crystal; space group; system; theory; remark; result
(10-10) In5Sn surface; R32, no. 155; 4.9 Å thick film; HSE06; -; theoretical band gap Eg 0.00 eV
Zr4WGe3; I4/mcm; -; r2SCAN; -; "elastic stiffness constant C33 292.5 GPa; elastic stiffness constant C44 51.26 GPa; polycrystalline Poisson's ratio ν (Hill average) 0.281; polycrystalline longitudinal sound velocity 5.469 km s⁻¹; transverse sound velocity vt of the polycrystalline aggregate 3.020 km s⁻¹; Debye temperature from elastic constants 379.2 K"
MgNiSn2; Cmmm; -; HSE12s; -; theoretical band gap Eg 0.00 eV
TiSi2; P3_212, no. 153; lead-for-silicon substitution (PbSi), on 1 of 18 sublattice sites; SOGGA; doubtful: it includes the strain energy of another functional's geometry; substitutional energy 2.62 eV
Ir2CoNiAl4; P4/mmm, no. 123; iron-for-nickel substitution (FeNi), on 1 of 4 sublattice sites; MACE-MPA-0 (machine-learned potential); -; substitutional energy 0.45 eV
Zr3GaN2; P6_3/mmc, no. 194; -; SOGGA; -; DOS near EF (about ±0.4 eV) 0.439 states/eV per atom
(100) ordered BaS0.2Se0.8 surface; Immm, no. 71; 9.2 Å thick film; MACE-MPA-0 (machine-learned potential); -; surface energy σ 0.58 J/m^2
(100) Gd2Te3 surface; Pnma, no. 62; 11.9 Å thick film; PBEsol; -; "mean nearest-neighbour distance 3.039 Å; film thickness measured between the outermost atomic centers 11.19 Å; shortest nearest-neighbor distance 2.972 Å"